Calculated properties

BaNiO2 in Cmcm / r²SCAN+U / volumetric mass density 6.03 g/cc / decomposition energy ΔE_d (compound minus competing phases) 22 meV/atom
PdBi3 in Im-3 / r²SCAN+rVV10 / cell volume per atom 30 Å^3/atom
C2Mo3 in Pnnm / isotropic Eliashberg theory in r²SCAN / T_c (isotropic Migdal–Eliashberg) 11.0 K [observed: C2Mo3 (complex hexagonal, P63/mmc): superconducting temperature 9 K (transition midpoint, quenched, sensitive to quench severity)]
In3MgP5Sn in P1 / r²SCAN+rVV10 / shear modulus 32 GPa / Young modulus 82 GPa
Se2SnSr in P4/mmm / r²SCAN / cell volume per atom 29 Å^3/atom
As2CaO6 in P-31m, temperature: 300 / Boltzmann equation in r²SCAN / isotropic average of the lattice thermal conductivity tensor at 300 K (Boltzmann transport, r2SCAN meta-GGA) 17.08 W/m-K / smallest principal value of the lattice thermal conductivity tensor at 300 K from the Boltzmann transport equation with r²SCAN 7.79 W/m-K / lattice thermal conductivity anisotropy ratio κ_max/κ_min at 300 K (BTE, r2SCAN) 2.79 / mean phonon Γ/ω at 300 K (r2SCAN BTE) 0.85 % / off-diagonal share of the lattice thermal conductivity at 300 K from r2SCAN Boltzmann transport 1.91 %
MgN2Zn2 in P-3m1 / HSE06 / computed minimum direct band gap 1.46 eV / volumetric mass density 5.57 g/cc / decomposition energy ΔE_d (compound minus competing phases) 76 meV/atom
AsORuTh in P4/nmm / isotropic Eliashberg theory in r²SCAN / T_c (isotropic Migdal–Eliashberg) 7.4 K